Simulation summary

ordered ZrSe1.5Te0.5, neutral point defect Se_Te in a sheet, 36-atom supercell, referenced to the pure elements by MS-B86bl (remark: doubtful: it includes the strain energy of another functional's geometry) => defect formation enthalpy ΔHf -0.66 eV
tetragonal zinc telluride(100) surface (P42/mnm), 14.8 Å thick film by vdW-DF2 (remark: doubtful: it includes the strain energy of another functional's geometry) => surface energy per unit area 0.14 J/m^2 [experimental value: ZnTe (F-43m): surface energy 0.56 J/m² ((110) face, fracture energy, fracture experiments)]
orthorhombic Mg2HgS3(010) surface (Fdd2), 12.1 Å thick film by HSE => mean nearest-neighbor separation 2.425 angstrom, separation of the film's two opposite outermost atomic planes 10.32 angstrom, shortest interatomic distance d_min 2.365 angstrom
hexagonal SrRh6Sb3As (P-6m2), point defect Ni_Rh (11-fold site), 1-in-18 replacement by GGA-PBEsol => substitutional energy 0.68 eV
brannerite (UTi2O6) by r²SCAN => net spin moment 0.22 μB/atom
Sr2Hf3S8 (C2/m), P substituting for S (site 2 of 3), 1 in 16 by GGA-PBEsol => substitutional energy 2.79 eV
Cd2OS (Cm) by HSE => unit-cell parameter a 12.85 angstrom, b-axis length 3.880 angstrom, c lattice constant 6.634 angstrom
tetragonal Hg2Mo2Ni3Ir (I4mm) by GGA-PBEsol => longitudinal wave speed cL in a polycrystal 4.600 km/s, shear sound speed (polycrystalline) 2.287 km/s, Debye temperature from elastic wave velocities 314.5 K